Simulation summary

When an Al_P[0] center in 2H-AlP (calculated in a cell of 36 atoms) is calculated with DFT (PBEsol), the mean outward shift of the defect site's first shell of neighbours is 0.164 Å and the largest shift of a host atom is 0.203 Å.
We ran DFT (PBEsol) on a neutral Ce-on-Zr antisite in Ce2ZrS6 (P-3m1) (36-atom cell) and found that its mean outward shift of the defect site's first shell of neighbours is 0.099 Å and its largest shift of a host atom is 0.130 Å.